Crystal & Functional & Minimum interfacial distance [Å] & Interface dipole [eV] \\
\hline
I4/mmm VNi3(112) on F-43m BP(110) & r2SCAN+rVV10 & 2.04 & -0.200 \\
TiC(100) on SnF$_3$(100) & r2SCAN+rVV10 & 2.10 & -1.71 \\
VNi$_3$(001) on BaWO$_4$(001) & r2SCAN+rVV10 & 1.89 & 1.78 \\
Ag(100) on InGaSb$_2$(001) [zincblende (100)] & r2SCAN+rVV10 & 2.80 & 0.165 \\
MnIr(110) on BeTe(110) & r2SCAN+rVV10 & 2.23 & 0.393 \\
Im-3m W(110) on P2/c GdTaO4(001), fit 4 & r2SCAN+rVV10 & 1.98 & 0.532 \\
Fm-3m Ag(111) on Pmn21 Cu3PSe4(010) & r2SCAN+rVV10 & 2.59 & 0.0252 \\
Ti$_5$Si$_4$(001) on BaS(100) & r2SCAN+rVV10 & 2.41 & 1.28 \\